DFT results

am-InGaZnO4, Ga atom (neighbours O at 1.79, 1.83 and 1.88 Å; nearest metal Zn at 2.91 Å; 1.81 Å from the defect) at an O vacancy (charge +1; the missing O was bonded to 1 In, 1 Ga and 1 Zn; nearest metals Ga at 1.8 Å, In at 2.1 Å, Zn at 2.7 Å, Zn at 3.0 Å and Ga at 3.4 Å) by HSE06 on r²SCAN geometries (remark: a learned potential made the glass; this form is never the stable one in HSE06) -> integrated s spin density within the atom's PAW sphere 0.043 electrons, p contribution to the atom's net spin in its projector augmented-wave (PAW) sphere 0.061 electrons, d-projected spin population within the atomic PAW sphere 0.016 electrons
amorphous mixed oxide of indium, gallium and zinc in the atomic proportions 5:1:6, In atom (neighbours O at 2.08, 2.10, 2.12, 2.17 and 2.18 Å; nearest metal In at 3.09 Å; 4.69 Å from the defect) at an O vacancy (charge +1; the missing O was bonded to 4 Zn; nearest metals Zn at 1.8 Å, Zn at 1.8 Å, Zn at 1.9 Å, Zn at 2.1 Å and Ga at 3.4 Å) by HSE06 on r²SCAN geometries (remark: a learned potential made the glass; it may ionize in a larger cell; this form is never the stable one in HSE06) -> integrated s spin density within the atom's PAW sphere 0.004 electrons, p contribution to the atom's net spin in its projector augmented-wave (PAW) sphere 0.003 electrons, d-projected spin population within the atomic PAW sphere 0.001 electrons
amorphous mixed oxide of indium, gallium and zinc in the atomic proportions 1:1:4, In atom (neighbours O at 2.09, 2.13, 2.13, 2.14 and 2.18 Å; nearest metal Zn at 3.02 Å; 2.79 Å from the defect) at interstitial H (charge 0; as H on metal; nearest metals Zn at 1.7 Å, In at 2.0 Å, Zn at 2.7 Å, In at 2.8 Å and Zn at 3.2 Å) by DFT-r2SCAN (remark: a learned potential made the glass; the structure isn't a minimum in HSE06; this form is never the stable one in HSE06) -> integrated s spin density within the atom's PAW sphere -0.002 electrons, p contribution to the atom's net spin in its projector augmented-wave (PAW) sphere -0.002 electrons, d-projected spin population within the atomic PAW sphere 0.000 electrons
amorphous mixed oxide of indium, gallium and zinc in the atomic proportions 1:3:6, Zn atom (neighbours O at 1.91, 2.04 and 2.08 Å; nearest metal Zn at 2.58 Å; 2.01 Å from the defect) with the most spin in its sphere at an O vacancy holding one H (charge 0; as H on metal; the missing O was bonded to 4 Zn; nearest metals Zn at 2.0 Å, Zn at 2.0 Å, Zn at 2.0 Å, Zn at 2.2 Å and Zn at 3.2 Å) by HSE06 on r²SCAN geometries (remark: a learned potential made the glass; it may ionize in a larger cell; this form is never the stable one in HSE06) -> integrated s spin density within the atom's PAW sphere 0.096 electrons, p contribution to the atom's net spin in its projector augmented-wave (PAW) sphere 0.065 electrons, d-projected spin population within the atomic PAW sphere 0.003 electrons
amorphous Ga-Zn-O with Ga:Zn = 1:5, Zn atom (neighbours O at 1.91, 1.96 and 1.99 Å; nearest metal Zn at 2.83 Å; 1.89 Å from the defect) at an O vacancy (charge +1; the missing O was bonded to 1 Ga and 2 Zn; nearest metals Ga at 1.7 Å, Zn at 1.9 Å, Zn at 2.3 Å, Zn at 3.3 Å and Zn at 3.6 Å) by DFT-r2SCAN (remark: a learned potential made the glass; the structure isn't a minimum in HSE06; this form is never the stable one in HSE06) -> integrated s spin density within the atom's PAW sphere 0.013 electrons, p contribution to the atom's net spin in its projector augmented-wave (PAW) sphere 0.024 electrons, d-projected spin population within the atomic PAW sphere 0.012 electrons
amorphous In-Zn-O with In:Zn = 1:5, Zn atom (neighbours O at 1.90, 1.96 and 1.96 Å; nearest metal Zn at 2.69 Å; 2.03 Å from the defect) at an O vacancy (charge +1; the missing O was bonded to 4 Zn; nearest metals Zn at 1.8 Å, Zn at 1.9 Å, Zn at 2.0 Å, Zn at 2.5 Å and Zn at 3.2 Å) by LAK on r²SCAN geometries (remark: a learned potential made the glass; this form is never the stable one in HSE06) -> integrated s spin density within the atom's PAW sphere 0.020 electrons, p contribution to the atom's net spin in its projector augmented-wave (PAW) sphere 0.029 electrons, d-projected spin population within the atomic PAW sphere 0.009 electrons
amorphous Ga-Zn-O with Ga:Zn = 5:1, Ga atom (neighbours O at 1.86, 1.87, 1.88 and 1.89 Å; nearest metal Ga at 3.00 Å; 2.06 Å from the defect) at an O vacancy (charge +1; the missing O was bonded to 3 Ga; nearest metals Ga at 1.7 Å, Ga at 1.9 Å, Ga at 2.1 Å, Ga at 2.8 Å and Zn at 3.1 Å) by DFT-r2SCAN (remark: a learned potential made the glass; this form is never the stable one in HSE06) -> integrated s spin density within the atom's PAW sphere 0.003 electrons, p contribution to the atom's net spin in its projector augmented-wave (PAW) sphere 0.002 electrons, d-projected spin population within the atomic PAW sphere 0.003 electrons
amorphous mixed oxide of indium, gallium and zinc in the atomic proportions 2:1:3, O atom (neighbours Zn at 1.91 Å (which has 4 O), Zn at 1.97 Å (4 O), Zn at 2.01 Å (4 O), Ga at 2.15 Å (5 O); 2.49 Å from the defect) at interstitial H (charge 0; as H on metal; nearest metals Zn at 1.7 Å, In at 2.0 Å, Zn at 2.8 Å, Zn at 2.9 Å and Zn at 3.0 Å) by DFT-r2SCAN (remark: a learned potential made the glass; the structure isn't a minimum in HSE06; this form is never the stable one in HSE06) -> integrated s spin density within the atom's PAW sphere 0.002 electrons, p contribution to the atom's net spin in its projector augmented-wave (PAW) sphere 0.084 electrons